First-principles data

LiOH (P4/nmm), -1% biaxial strain in the (001) plane by rev-vdW-DF2 -> computed energy gap 4.19 eV
In3AlP2As2 (Cm), -2% equibiaxial strain in (001) by HSE06@PBE -> computed energy gap 1.40 eV
In3Na5O4 (C2/m), lattice fixed to that of In3Ag5O4 by PBE -> computed energy gap 0.00 eV
anatase TiO2 (I41/amd), +2.4% axial strain along [001] at fixed cross-section by GFN1-xTB (tight binding) -> strain energy per atom 2.190 meV atom⁻¹, uniaxial stress σ (positive in tension) 2.804 GPa